DFT results

Calculations on interstitial B in β-MoSi2 [P6222] (with the pure elements as reservoirs) with rev-vdW-DF2 with HSE06 band edges (remark: an unsure finite-size correction; a lower state may be missing; not checked against measurements) yield a defect formation enthalpy with the Fermi energy at midgap of 3.95 eV and a most stable charge state with the Fermi level at midgap of 1 e.
With r²SCAN+rVV10, we obtain for ZnO in the flat-layer P6_3/mmc-type hexagonal structure (planarity imposed), 50% of cation sites occupied by Mg (zero pressure, one Zn₂₄Mg₂₄O₄₈ SQS) a CN_eff(Zn) of 4.7, a mean bond length of zinc atoms of 2.041 Å, a CN_eff(Mg) of 4.8, a mean bond length of magnesium atoms of 2.031 Å, a CN_eff(O) of 4.8 and a mean bond length of oxygen atoms of 2.036 Å.
With r²SCAN+rVV10, we obtain for EtNH2 adsorbed on Ir(111), with a quarter layer of O in fcc hollows (2×2) (molecularly adsorbed at 0.98 per nm²) a surface distortion energy of 0.11 eV, an adsorbate strain energy (distortion/interaction analysis) of 0.04 eV, an adsorbate-surface interaction energy relative to the deformed fragments of -2.13 eV and an adsorption energy contribution from nonlocal vdW correlation of -0.37 eV.
Calculations on the reaction [C4H12NSi]H* + Hf(NMe2)4 → [C4H12NSi]Hf(NMe2)3* + HNMe2 (Hf(NMe2)4 = tetrakis(dimethylamido)hafnium) at a full inhibitor layer of bis(dimethylamino)dimethylsilane (bound by SiMe2(NMe2)2 + 2 H* → SiC4H13N* + C2H7N; 2.0 per nm²) on amorphous WO₃ with an OH density of 4.1 nm⁻², as a model of native W oxide (1.46 nm² supercell) with ωB97M-V//r²SCAN+rVV10 (remark: not checked against measurements; a structure isn't fully relaxed; from a constrained structure, not a true saddle; one patch of a glass that a learned potential made; the reference layer relaxed to a lower form) yield an activation barrier from the adsorbed state of 1.33 eV.
Calculations on an O atom (bonded to 2 In, 1 Ga and 1 Zn; 2.93 Å from the defect) at an O vacancy holding one H (charge -1; as H on metal; the missing O was bonded to 1 In, 1 Ga and 1 Zn; nearest metals Zn at 2.0 Å, In at 2.1 Å, Ga at 2.2 Å, Ga at 2.6 Å and Ga at 2.9 Å) in InGaZnO₄ in the amorphous phase with r2SCAN (remark: such values missed their lab check; a learned potential made the glass; it may ionize in a larger cell; metals trap two of the electrons, and in HSE06 such forms are almost never as stable as charge +1; the sign means little, as η is near 1) yield a nuclear quadrupole coupling constant C_Q of ¹⁷O of -2.59 MHz and a η (EFG) of 0.90.
With HISS + one-dimensional multiphonon theory with HSE06 coupling, we obtain for F on C's site in 4H-SiC [P63mc] (on the quasi-cubic site of C, net spin 1 μB at charge 0 and 0 μB at charge -1, in a metastable form at charge -1) (remark: such values missed their lab check badly, and real capture can be far faster) an electron capture cross-section σ_n at 300 K via direct multiphonon emission, defect charge q = 0 before capture of 2.7e-15 cm².
With r²SCAN+rVV10, we obtain for one Ne atom in Si₃₆N₂₂C₂₈H₅₄ model of a-SiCN:H at 39 at% H (energetically preferred site in one glass model, centered 2.67 Å from the nearest atom of the unperturbed network, closest approach Ne–H at 2.67 Å) (remark: not checked against measurements; the glass is a bond-switching model) a binding energy of the dissolved species in the host (free gas as zero, negative if bound) of -0.13 eV and a zero-point energy correction to the solution energy of 0.01 eV.
Calculations on the etch step *TiF + *O + HF(g) + H2O(g) → *TiF-F + *O-H + H2O(g) (HF splitting its H-F bond over TiF and O, with H2O as the proton's relay) on fluorinated anatase TiO2(001), with 4.7 terminal F per nm² (1.28 nm² cell) with r²SCAN+rVV10 yield a zero-point energy correction to the reaction energy, from separated reactants to separated products of 0.07 eV.
With PBE0-D3(BJ)//ωB97X-D3(BJ), we obtain for the gas-phase electron-impact dissociative ionization (CF₃CO)₂O + e⁻ → CF₃C(O)OCO⁺ (weakly bound complex) + CF₃ + 2e⁻ (parent molecule: trifluoroacetic anhydride) a thermochemical threshold at 0 K of 11.16 eV.
With r²SCAN+rVV10, we obtain for a T-phase (P42/nmc) HfO₂ (101) film with 6 layers of metal ions and vacuum on both sides (Miller indices refer to a 3.6 × 3.6 × 5.2 Å cell, 1×2 supercell, clean surfaces) (remark: not checked against measurements; it may have no barrier to the lower form; only metastable) a longitudinal surface stress along the 7.13 Å edge of the surface cell (negative if compressive) of 3.27 N/m, a τ_⊥ (surface stress normal to the 7.13 Å cell edge, tension positive) of 4.76 N/m and a magnitude of the shear component of the surface stress along the 7.13 Å axis of 0.01 N/m.
Calculations on O₂* cracking to 2 atomic O* on a CoSi(100) slab with an Co/Si mixed termination with optB88-vdW//rev-vdW-DF2 (remark: not checked against measurements) yield a reaction energy E_rxn, non-interacting separate adsorbates of -3.52 eV.
With HSE06, we obtain for a Ge dopant on a C site in C1 N4 Si2 [Aea2] a zero-phonon line (ZPL) for electron capture at q = 0 of 2.92 eV, a Franck–Condon relaxation energy on electron trapping by the 0 charge state of 1.81 eV, a mean energy of the phonons coupled to electron capture by a center of charge 0 of 62 meV, a Huang–Rhys factor (lower bound) for electron capture in the 0 charge state of 29.0, a classical energy barrier to non-radiative electron capture by the defect in charge state 0 of 0.17 eV and a luminescence peak if a centre of charge 0 captures an electron radiatively of 1.11 eV.
With transition-state theory on r²SCAN+rVV10, we obtain for the reaction Ru(tmm)(CO)3 → Ru(tmm)(CO)2* + CO (Ru(tmm)(CO)3 = tricarbonyl(trimethylenemethane)ruthenium) at a full inhibitor layer of HCOOH (bound by HCOOH + NH2* → CHO2* + NH3; 4.3 per nm²), less one molecule per cell, on a-Si₃N₄ with 4.3 NH₂/nm² and 4.3 NH/nm² (lateral cell area 1.16 nm², under 10 Pa of gas) (remark: not checked against measurements; an unconfirmed saddle; its edge-sharing tetrahedra may be unusually reactive; one patch of a glass that a learned potential made; the slab has a lower form; with estimated vibrations) a lg(A/s⁻¹) for the forward reaction of the adsorbed reactant, T = 250 °C of 13.5 and a base-10 logarithm of the unimolecular rate constant from the adsorbed state in s⁻¹ at 250 °C of -2.8.
With r²SCAN-D4//ωB97X-D3(BJ), we obtain for gaseous Hdmap (name: 1-dimethylamino-2-propanol) (remark: this method's mean absolute error is over its lab check's limit) a vertical ionization energy of 8.36 eV.
Calculations on Si(CH₃)₃-CH₃(aq) (before the bond indicated by the dash is attacked) with ωB97M-V/SMD//B3LYP-D4 yield a Si–C(leaving group) Wiberg bond index of 0.85, an IAO charge on the central Si atom of 1.43 e, an IAO charge on the leaving C of -0.89 e, a HOMO level of -10.368 eV and a lowest unoccupied MO energy (orbital may be spatially diffuse) of 1.235 eV.
With r²SCAN ΔSCF, we obtain for Rh at an interstitial site in sapphire (Al₂O₃) (charge +3, atom: Al with 6 O at 1.86 to 1.91 Å, 1 Rh at 2.25 Å and 1 Al at 2.30 Å, part of the defect) (remark: such values missed their lab check, which had only other elements) a change in aluminum 2p binding energy from its perfect-crystal value of 1.54 eV, an initial-state contribution to the Al 2p core-level shift relative to the perfect crystal of 1.83 eV and a final-state contribution to the Al 2p core-level shift relative to the perfect crystal of -0.29 eV.